Simulation summary

We ran AMSET without the carriers' screening of phonons (r2SCAN's bands fitted to HSE06's, with spin-orbit coupling) on YVO8Se2 in P2_1/c and found that its n-type Seebeck coefficient S (10¹⁹ cm⁻³, 900 K, AMSET) is -589 μV/K and its relative contribution of polar optical phonons to electron scattering in the pure crystal at 900 K is 35 %.
When ordered Mg0.4Cd0.6Te0.2S0.8 in Cmc2_1 (temperature: 900, bands: hse06, carriers: electrons, doping: 19) is calculated with AMSET without the carriers' screening of phonons (r2SCAN's bands fitted to HSE06's, with spin-orbit coupling), the n-type Seebeck coefficient S (10¹⁹ cm⁻³, 900 K, AMSET) is -243 μV/K, the peak n-type thermoelectric power factor S²σ at 900 K from AMSET is 3.9 μW/(cm K²), the AMSET power factor at 900 K and optimal electron doping along the most favourable axis is 4.1 μW/(cm K²), the best-to-worst-axis S²σ ratio at 900 K from AMSET, at the electron concentration that maximizes the best-axis S²σ is 1.1 and the zT_max (n-type, 900 K, assumed κ_lat) is 0.28.
We ran AMSET without the carriers' screening of phonons (r2SCAN's bands fitted to HSE06's, with spin-orbit coupling) on AlCdSbTe in R3m and found that its n-type Seebeck coefficient S (10¹⁹ cm⁻³, 900 K, AMSET) is -417 μV/K and its electron POP scattering rate at 900 K (undoped crystal) is 72.2 per ps.
We ran AMSET without the carriers' screening of phonons (r2SCAN's bands fitted to HSE06's, with spin-orbit coupling) on Zn2HgTe3 in Cc and found that its n-type Seebeck coefficient S (10¹⁹ cm⁻³, 900 K, AMSET) is -155 μV/K and its electron POP scattering rate at 900 K (undoped crystal) is 81.5 per ps.